Calculated properties

r2SCAN gives interstitial I in Ni2Al3 in P-3m1 (another low site, I takes a site of Al and pushes that atom out, I next to 5 Ni and 6 Al, host Al displaced off the lattice sites, 0.28 Å from the nearest ideal Al site) a ħω_min of the three I normal modes (frozen host) of 11 meV, an energy quantum of the second-highest of the three localised iodine vibrations with the host held fixed of 18 meV and a highest vibrational mode energy ħω of I (host atoms fixed) of 22 meV.
PBEsol on HSE06 geometries predicts that the point defect Bi<sub>Si</sub> in Si (silicon) (charge 0, spin 1/2, about Td symmetry, nucleus: Si with 4 Si at 2.35 to 2.36 Å, 5.78 Å from the atom with the most spin, mean of 12 alike) (remark: the cell is far too small for this state; the isotropic part lacks core polarization) has an isotropic part of the ²⁹Si hyperfine tensor of -20.3 MHz and a b(²⁹Si) (A∥ = a + 2b) of -0.12 MHz.
HSE06-D3(BJ)//r²SCAN+rVV10 gives the etch step (*NH)Si(CH3)3 + HCl(g) → *NH2 + SiCl(CH3)3(g) (HCl breaking the last Si-N back bond) on hydroxylated (101) face of α-cristobalite (SiO<sub>2</sub>) bearing 4.9 Q³ silanols per nm² (simulation cell of 1.63 nm²) (remark: not checked against measurements) an E(separated products) − E(separated reactants) of -0.24 eV, an energy of the adsorbed products relative to the separated reactants of -0.76 eV and an E<sub>des</sub> of the gaseous product of 0.52 eV.
harmonic transition-state theory on r²SCAN+rVV10//rev-vdW-DF2 predicts that the reaction CH3CH(CH2)NC(CH3)NC(CH3)CH3* → CH3C(CH3)NC(CH3)NCH(CH2)CH2* + H* on Al-terminated NiAl(100) (remark: the same calculation in rev-vdW-DF2 missed its lab check on barriers) has a log10 of the forward rate constant in s⁻¹ at 200 °C of 1.8, a log10 of the forward rate constant in s⁻¹ at 300 °C of 3.7, a log10 of the forward rate constant in s⁻¹ at 400 °C of 5.0 and a log10 of the backward rate constant in site⁻¹ s⁻¹ at 300 °C and unit coverages of -2.6.
RPBE//r²SCAN+rVV10 predicts that the reaction In(OiPr)* + 2 F* → In vacancy + InF2(OiPr)(g) at a top In atom (originally bonded to 3 O and 3 F) on fluorinated (111) facet of bixbyite In<sub>2</sub>O<sub>3</sub> carrying 3.4 F per square nanometre (surface area of 1.78 nm² per cell) (remark: not checked against measurements) has an energy required for desorption of the etch product of 3.74 eV.
ωB97X-D3(BJ) predicts that the product complex of the gas-phase protolysis Ru(acac)3 + HCl → Ru(acac)2Cl + Hacac (doublet; Hacac: acetylacetone (enol), acac: acetylacetonate) has an entropy relative to the separated reactants at 298 K and 1 bar of -134.6 J/(mol K), a net Hirshfeld charge on the first reactant moiety of 0.20 e and a net unpaired spin population on the atoms from the first reactant of 0.94.
r2SCAN predicts that vacancy-mediated migration of yttrium in hexagonal Ti<sub>3</sub>SiC<sub>2</sub> (titanium silicon carbide) in P6<sub>3</sub>/mmc (substitutional on the Si site, paired with V_Si) (remark: this method missed its lab check) has an extrinsic diffusion activation energy (fixed vacancy concentration) of 1.10 eV.
r2SCAN predicts that the (Ta<sub>Hf</sub>–H<sub>i</sub>) defect complex in HfZrO<sub>4</sub> (HZO) in Pc (M<sub>tot</sub> = 1 μ_B at q = -1, M<sub>tot</sub> = 0 μ_B at q = -2, metastable state at q = -2) (remark: from an extrapolated curve; such values missed their lab check) has a reorganisation energy λ for q = -2, starting at the q = -1 equilibrium geometry of 0.90 eV and a mean number of phonons emitted (Huang–Rhys factor) on relaxing in charge state -2 from the charge -1 geometry of 33.
binary-encounter-Bethe (BEB) theory on G0W0 levels//ωB97X-D3(BJ) predicts that gaseous (CF3)2C=CH2 (name: hexafluoroisobutene) (remark: not checked against measurements) has a σ<sub>ion</sub> (total, electron impact, 15 eV) of 0.265 Å², a σ<sub>ion</sub> (total, electron impact, 20 eV) of 1.85 Å², a σ<sub>ion</sub> (total, electron impact, 30 eV) of 5.99 Å², a σ<sub>ion</sub> (total, electron impact, 50 eV) of 10.8 Å², a σ<sub>ion</sub> (total, electron impact, 70 eV) of 12.8 Å² and a σ<sub>ion</sub> (total, electron impact, 100 eV) of 13.6 Å².
HSE06 on r²SCAN geometries gives an O atom (bonded to 1 Ga and 2 Zn; 3.05 Å from the defect) at interstitial H (charge +1; as a hydroxyl; nearest metals Zn at 2.4 Å, Ga at 2.4 Å, Zn at 2.5 Å, Zn at 2.7 Å and Ga at 2.9 Å) in amorphous Ga-Zn oxide (Ga:Zn = 1:2) (remark: such values missed their lab check; a learned potential made the glass) a ¹⁷O QCC (C_Q) of 5.10 MHz.
RPBE//rev-vdW-DF2 predicts that CH2 adsorbed on Al-terminated D023-ZrAl3(110) (remark: the same calculation in rev-vdW-DF2 missed its lab check) has a formation energy (reference species: CH<sub>4</sub>(g), H<sub>2</sub>(g)) of 0.67 eV.
PBE0-D3(BJ)//ωB97X-D3(BJ) predicts that the gas-phase ion-pair formation e⁻ + TeMe(OSiMe3) → TeMe⁻ + OSiMe3⁺ (rearranged) + e⁻ (remark: not checked against measurements) has a thermodynamic threshold (T = 0 K) of 7.08 eV.